r2SCAN gives Tl3Cd2Cl7 [#139] (remark: without LO-TO splitting) an ω_max(Γ) of 257 1/cm.
r2SCAN gives Y3Sc2In2N7 [#166] (remark: without LO-TO splitting) an ω_max(Γ) of 611 1/cm.
rVV10 gives Sn2Zn2S2TeSe [#6] (remark: without LO-TO splitting) an ω_max(Γ) of 256 1/cm.
PBEsol gives MgRh5 [#189] (ε_biax = -1% in the (0001) plane) (remark: without LO-TO splitting) an ω_max(Γ) of 336 1/cm.
HSE06 predicts that Sc3In2Al2N7 [#166] (ε_biax = +1% in the (0001) plane) (remark: without LO-TO splitting) has an ω_max(Γ) of 721 1/cm.
r2SCAN gives Ti4Bi2Sb5As [#38] (ε_biax = +1.2% in the (010) plane) (remark: without LO-TO splitting) an ω_max(Γ) of 261 1/cm.
PBEsol predicts that Al4PAs3 [#115] (ε_biax = +1% in the (001) plane) (remark: without LO-TO splitting) has an ω_max(Γ) of 418 1/cm.
rev-vdW-DF2 gives CaAsN [P21/m] (remark: without LO-TO splitting) an ω_max(Γ) of 698 1/cm.
r²SCAN+D3(BJ) gives Hf3S2SeTe3 [#146] (remark: without LO-TO splitting) an ω_max(Γ) of 279 1/cm.
r2SCAN gives Cd2HgZnSe4 [#115] (remark: without LO-TO splitting) an ω_max(Γ) of 204 1/cm.
PET-OMAD-S (machine-learned potential) gives VTa4HfC6 [#164] (remark: without LO-TO splitting) an ω_max(Γ) of 696 1/cm.
PBEsol gives BaSrPb2O6 [#44] (remark: without LO-TO splitting) an ω_max(Γ) of 593 1/cm.